Formula; Space group; System; lab value; Theory; Remark; Result
calcium silver phosphide CaAgP; P-62m; Zn-on-Ag substitution, 1 in 9; -; DFT (PBE); -; computed energy gap between occupied and unoccupied states 0.000 eV
Sb; -; (0001) slab, about 15 Å thick, with As for the outermost Sb; -; DFT (PBEsol); -; computed band gap 0.00 eV
InAlPAs; P3m1; (11-20) surface, 4.1 Å film; -; HSE06@PBE; -; computed min. direct gap 2.696 eV
ordered In0.75Ga0.25Se0.5S0.5; R3m; neutral S vacancy (site 2 of 2), 32-atom cell, from the pure elements; -; DFT-LDA; doubtful: it includes the strain energy of another functional's geometry; E_form 2.80 eV
iron nickel boride FeNi3B2; Fmm2; -; -; SevenNet-l3i5 (machine-learned potential); without LO-TO splitting; highest Γ-point phonon frequency 511 cm⁻¹
SiO2; I41/amd; (100) surface, 5.3 Å film; SiO2 (phase not stated): mean surface energy = 0.2577 J/m² (powder, filler surface in air, sum of dispersion and polar components, gravimetric wetting measurement); BKS (force field); -; surface energy σ 3.04 J/m2
rock-salt YSb; Fm-3m; -; -; MACE-MPA-0 (machine-learned potential); -; "Voigt–Reuss–Hill shear modulus 35.31 GPa; Young's modulus E in the Hill approximation 88.09 GPa; elastic constant C11 138.0 GPa; elastic constant C12 18.18 GPa; elastic constant C44 24.41 GPa; Hill-averaged Poisson ratio 0.247"
manganese vanadium oxide MnVO4; -; (100) slab, about 10 Å thick ({110} on the underlying tetragonal axes), with S for the outermost O; -; DFT (PBE); -; magnetic moment 0.67 Bohr magnetons per atom
GeSiCSn(11-20) surface; P3m1; 7.4 Å film; -; DFT (PBEsol); -; "mean nearest-neighbour (NN) spacing 2.046 angstrom; separation of the film's two opposite outermost atomic planes 6.872 angstrom; shortest interatomic distance 1.776 angstrom"
C40 TaSi2(0001) surface; P6_422; 4.4 Å film; -; DFT (PBE); -; electronic DOS in a window of about ±0.2 eV centered on the Fermi energy 0.580 states/eV per atom
aluminum niobium oxide AlNbO4; Pbcn; -; -; MACE-MPA-0 (machine-learned potential); -; volume 10.5 Å³/atom
NbW intermetallic; Cmmm; -; -; WC; -; volume 16.6 Å³/atom